| Crystal | Symmetry | Theory | Remark | Result |
|---|---|---|---|---|
| ordered GeS<sub>0.25</sub>Se<sub>0.75</sub> | R-3m | GGA-PBEsol | - | mean atomic volume 20.9 A^3/atom |
| Nb<sub>4</sub>W | I4/m | vdW-DF3-opt2 | - | D(E) averaged from about 0.2 eV below to about 0.2 eV above E<sub>F</sub> 1.142 states/eV per atom |
| FrPtCl<sub>5</sub>F | Cm | PET-MAD-S 1.6 (machine-learned potential) | doubtful | formation energy per atom -1.18 eV atom⁻¹ |
| Sr<sub>2</sub>Pb | Fm-3m | WC | - | lowest zone-center optical phonon frequency (negative if imaginary) 88.37 1/cm |